- gas-phase complex formed between WO₂Cl₂ and CH₃OH prior to the addition step that gives WO(CH₃O)(OH)Cl₂, singlet: r2SCAN-D4//ωB97X-D3(BJ) (remark: not checked against measurements) ΔH(298 K) relative to separated reactants -52.5 kJ/mol
- post-abstraction complex for MoCl₅ + SiCl₃ → MoCl₄ + SiCl₄ (gas phase), triplet: ωB97M-V//ωB97X-D3(BJ) (remark: not checked against measurements) ΔH(298 K) relative to separated reactants -314.1 kJ/mol
- reactant complex of the gas-phase abstraction Pt(CH3)2(cod) + Cl → Pt(cyclo[CH2CH2CHCHCH2CHCHCH])(CH3)2 + HCl, doublet; cod: 1,5-cyclooctadiene: PW6B95-D3(BJ)//ωB97X-D3(BJ) (remark: not checked against measurements) ΔH(298 K) relative to separated reactants -140.2 kJ/mol
- an intermediate of the gas-phase ligand exchange Co(CH2CHCH2)(CO)3 + AlCl3 → CoCl(CO)3 + Al(CH2CHCH2)Cl2, singlet, with both the old and the new bonds: PBE0-D3(BJ)//ωB97X-D3(BJ) (remark: not checked against measurements) ΔH(298 K) relative to separated reactants -36.2 kJ/mol
- the reactant complex of the gas-phase addition MoOCl3 + CH3OH → Mo(CH3O)(OH)Cl3, doublet: PW6B95-D3(BJ)//ωB97X-D3(BJ) (remark: not checked against measurements) ΔH(298 K) relative to separated reactants -92.8 kJ/mol
- the reactant complex of the gas-phase abstraction Mo((CH3)3CN)2(N(CH3)2)2 + H → Mo(CH3C(CH2)(CH3)N)((CH3)3CN)(N(CH3)2)2 + H2, doublet: PBE0-D3(BJ)//ωB97X-D3(BJ) (remark: not checked against measurements) ΔH(298 K) relative to separated reactants -42.4 kJ/mol
- intermediate species in the vapor-phase ligand exchange of AlH(CH₃)₂ with AlCl₃ producing AlH(CH₃)Cl and Al(CH₃)Cl₂, singlet, with both the old and the new bonds: PBE0-D3(BJ)//ωB97X-D3(BJ) (remark: not checked against measurements) ΔH(298 K) relative to separated reactants -127.1 kJ/mol
- an intermediate of the gas-phase reaction SiCl(CH3)3 + Si(NH2)4 → Si(CH3)3(NH2) + SiCl(NH2)3, singlet, whose only reacting bonds are the old Si-N and the new Si-N; second reactant: a molecular model of an amino group; surface modeled: silicon nitride: PW6B95-D3(BJ)//ωB97X-D3(BJ) (remark: not checked against measurements) ΔH(298 K) relative to separated reactants 10.4 kJ/mol
- an intermediate of the gas-phase ligand exchange AlH(CH3)2 + Al(C2H5)3 → AlH(C2H5)(CH3) + Al(C2H5)2(CH3), singlet, with both the old and the new bonds: PBE0-D3(BJ)//ωB97X-D3(BJ) (remark: not checked against measurements) ΔH(298 K) relative to separated reactants -99.8 kJ/mol
- the reactant complex of the gas-phase reaction Hf(CH3O)3Cp + Si(O)(OSiH3)2 → Hf(OSi(OCH3)(OSiH3)2)(CH3O)2Cp, singlet; second reactant: a molecular model of a silanone, which is an Si=O; surface modeled: silica: PW6B95-D3(BJ)//ωB97X-D3(BJ) (remark: not checked against measurements) ΔH(298 K) relative to separated reactants -205.4 kJ/mol
- reactant-complex minimum on the gas-phase potential energy surface for the oxidative addition MoBr₄ + NH₃ → MoH(NH₂)Br₄, triplet: ωB97M-V//ωB97X-D3(BJ) (remark: not checked against measurements) ΔH(298 K) relative to separated reactants -105.2 kJ/mol
- intermediate (INT) between the reactants RuOF₄ + BH₃ and the addition product RuH(BH₂O)F₄ in the gas phase, singlet, with both the old and the new bonds: ωB97M-V//ωB97X-D3(BJ) (remark: not checked against measurements; spin-contaminated) ΔH(298 K) relative to separated reactants -22.0 kJ/mol
- the product complex of the gas-phase reaction SiCl3(CH2CH2CH3) + Si(CH3)(OSiH3)3 → SiCl2(CH3)(CH2CH2CH3) + SiCl(OSiH3)3, singlet; second reactant: a molecular model of a methyl; surface modeled: a low-k organosilicate: PW6B95-D3(BJ)//ωB97X-D3(BJ) (remark: not checked against measurements) ΔH(298 K) relative to separated reactants -31.2 kJ/mol
- the reactant complex of the gas-phase oxidative addition Ru(cymene) + H2O → RuH(cymene)(OH), triplet; cymene: p-cymene: PBE0-D3(BJ)//ωB97X-D3(BJ) (ωB97X-V for some structures) (remark: not checked against measurements) ΔH(298 K) relative to separated reactants -47.4 kJ/mol
- the product complex of the gas-phase abstraction AlH(CH3)2 + NH2 → Al(CH3)2 + NH3, doublet: r2SCAN-D4//ωB97X-D3(BJ) (remark: not checked against measurements) ΔH(298 K) relative to separated reactants -178.8 kJ/mol
- the product complex of the gas-phase ligand exchange GaF3 + TiCl4 → GaClF2 + TiCl3F, singlet: r2SCAN-D4//ωB97X-D3(BJ) (remark: not checked against measurements) ΔH(298 K) relative to separated reactants -165.8 kJ/mol
- the product complex of the gas-phase reaction Si(CH3)3(OCH3) + Si(OH)2(OSiH3)2 → Si(CH3)3(OSi(OH)(OSiH3)2) + CH3OH, singlet; second reactant: a molecular model of a geminal silanol; surface modeled: silica: ωB97M-V//ωB97X-D3(BJ) (remark: not checked against measurements) ΔH(298 K) relative to separated reactants -57.5 kJ/mol
- product complex of the gas-phase silylation Ni(CH2CHCH2)Cp + SiH2Cl2 → Ni(SiHCl2)Cp + CH3CHCH2, singlet: PBE0-D3(BJ)//ωB97X-D3(BJ) (remark: not checked against measurements) ΔH(298 K) relative to separated reactants -98.8 kJ/mol
- product-side complex on the gas-phase ligand-exchange pathway from AlH(CH₃)₂ + SiH₂Cl₂ to AlH₂(CH₃) + SiHCl₂CH₃, singlet: PW6B95-D3(BJ)//ωB97X-D3(BJ) (remark: not checked against measurements) ΔH(298 K) relative to separated reactants -50.5 kJ/mol
- initial complex of Ta(CH₃)₃Cl₂ with AlH₃ on the gas-phase ligand-exchange pathway to TaH(CH₃)₃Cl + AlH₂Cl, singlet: ωB97M-V//ωB97X-D3(BJ) (remark: not checked against measurements) ΔH(298 K) relative to separated reactants -69.5 kJ/mol
- the reactant complex of the gas-phase ligand exchange SiH(CH3)3 + AlCl3 → SiHCl(CH3)2 + Al(CH3)Cl2, singlet: PW6B95-D3(BJ)//ωB97X-D3(BJ) (remark: not checked against measurements) ΔH(298 K) relative to separated reactants -62.9 kJ/mol
- reactant complex of the gas-phase abstraction Ru(cymene)(chd) + OH → Ru(cyclo[C(CH(CH3)2)CHCHC(CH2)CHCH])(chd) + H2O, doublet; chd: 1,3-cyclohexadiene, cymene: p-cymene: PW6B95-D3(BJ)//ωB97X-D3(BJ) (remark: not checked against measurements) ΔH(298 K) relative to separated reactants -132.0 kJ/mol
- the reactant complex of the gas-phase reaction HfCp2Cl2 + SiF(OH)(OSiH3)2 → Hf(OSiF(OSiH3)2)CpCl2 + CpH, singlet; second reactant: a molecular model of a silanol beside a fluoride; surface modeled: silica: ωB97M-V//ωB97X-D3(BJ) (remark: not checked against measurements) ΔH(298 K) relative to separated reactants -43.7 kJ/mol
- the reactant complex of the gas-phase reaction Si(OCH3)3(CH2CH2CH3) + Si(OH)(CH3)(OSiH3)2 → Si(CH3)(OSiH3)2(OSi(OCH3)2(CH2CH2CH3)) + CH3OH, singlet; second reactant: a molecular model of a silanol beside a methyl; surface modeled: a low-k organosilicate: r2SCAN-D4//ωB97X-D3(BJ) (remark: not checked against measurements) ΔH(298 K) relative to separated reactants -48.0 kJ/mol
- the reactant complex of the gas-phase ligand exchange NbF5 + SiH(CH3)3 → NbHF4 + SiF(CH3)3, singlet: PW6B95-D3(BJ)//ωB97X-D3(BJ) (remark: not checked against measurements) ΔH(298 K) relative to separated reactants -38.7 kJ/mol
- intermediate species in the vapor-phase ligand exchange of MoO₂F₂ with AlI₃ producing MoO₂FI and AlFI₂, singlet, with both the old and the new bonds: r2SCAN-D4//ωB97X-D3(BJ) (remark: not checked against measurements) ΔH(298 K) relative to separated reactants -93.6 kJ/mol
- initial complex of NbBr₅ with AlH(CH₃)₂ on the gas-phase ligand-exchange pathway to NbHBr₄ + Al(CH₃)₂Br, singlet: ωB97M-V//ωB97X-D3(BJ) (remark: not checked against measurements) ΔH(298 K) relative to separated reactants -32.0 kJ/mol
- reactant complex of the gas-phase ligand exchange WH2Cp2 + AlCl3 → WH2CpCl + AlCpCl2, singlet: ωB97M-V//ωB97X-D3(BJ) (remark: not checked against measurements) ΔH(298 K) relative to separated reactants -153.8 kJ/mol
- product complex of the gas-phase ligand exchange MoO2(acac)2 + Si2H6 → MoH(O)2(acac) + CH3C(O)CHC(CH3)OSiH2SiH3, singlet; acac: acetylacetonate: PW6B95-D3(BJ)//ωB97X-D3(BJ) (remark: not checked against measurements) ΔH(298 K) relative to separated reactants 23.4 kJ/mol
- NbBr₅···SiCl₂ reactant complex on the gas-phase insertion pathway to Nb(SiBrCl₂)Br₄, singlet: r2SCAN-D4//ωB97X-D3(BJ) (remark: not checked against measurements) ΔH(298 K) relative to separated reactants -68.7 kJ/mol
- the reactant complex of the gas-phase ligand exchange RhCl(CO)2 + Al(C2H5)3 → Rh(C2H5)(CO)2 + Al(C2H5)2Cl, singlet: r2SCAN-D4//ωB97X-D3(BJ) (remark: not checked against measurements) ΔH(298 K) relative to separated reactants -147.2 kJ/mol
- the reactant complex of the gas-phase oxidative addition Ir(C2H4)Cp + CH3CH2I → Ir(C2H4)(C2H5)CpI, singlet: PBE0-D3(BJ)//ωB97X-D3(BJ) (remark: not checked against measurements) ΔH(298 K) relative to separated reactants -108.6 kJ/mol